When Cs2BiGaBr6 (Fm-3m) is calculated with hybrid DFT (HSE06), the theoretical min. direct gap is 1.19 eV.
We ran hybrid DFT (HSE06) on CsAsS2 (P21/c) and found that its theoretical min. direct gap is 3.36 eV.
Measurements on MnTiO3 (R-3) find a density of 4.54 g/cm³ (pyrophanite, specific gravity of mineral). When pyrophanite (MnTiO3) (R-3) is calculated with hybrid DFT (HSE06), the theoretical min. direct gap is 3.76 eV, the theoretical density is 4.63 g cm⁻³ and the energy above the convex hull of competing phases is -21 meV per atom.
When HgSc(CO3)2 (R-3) is calculated with DFT (r2SCAN), the theoretical min. direct gap is 0.68 eV.